First-principles data

Q: What does r²SCAN+rVV10 give for Si2Cl6 adsorbed on a full inhibitor layer of aniline (bound by aniline → C6H6N* + ½ H2; 5.4 per nm²) on Cu (111), bare (supercell area of 1.48 nm²) (remark: not checked against measurements)?
A: The E_ads of the molecule (negative = bound) is -0.34 eV.

Task: estimate the r²SCAN+rVV10 result for the reaction [C5H4N]H* + MoO2Cl2 → [C5H4N]MoO2Cl* + HCl at a full inhibitor layer of pyridine (bound by pyridine → C5H4N* + H*; 2.0 per nm²) on amorphous MoO3 with 4.1 OH/nm² (model of the native oxide on Mo) (supercell area of 1.46 nm²) (remark: not checked against measurements; a structure isn't fully relaxed; from a constrained structure, not a true saddle; its electronic state is in doubt; one patch of a glass that a learned potential made).
Answer: activation barrier from the adsorbed state 1.36 eV

Q: What does ωB97M-V//r²SCAN+rVV10 give for the reaction Hf(MeCp)2Me(OMe) → Hf(MeCp)2(OMe)* + Me* (Hf(MeCp)2Me(OMe) = methoxo(methyl)bis(methylcyclopentadienyl)hafnium) on bare amorphous HfO2 (1.19 nm² cell) (remark: not checked against measurements; one patch of a glass that a learned potential made)?
A: The energy of the adsorbed products relative to the separated reactants is -3.12 eV.

Q: What does rev-vdW-DF2//r²SCAN+rVV10 give for (cyclopentadienyl)tris(dimethylamido)zirconium adsorbed on clean TiN (100) facet (supercell area of 1.16 nm²) (remark: not checked against measurements; crowded by its periodic images)?
A: The E_ads of the molecule (negative = bound) is -1.95 eV.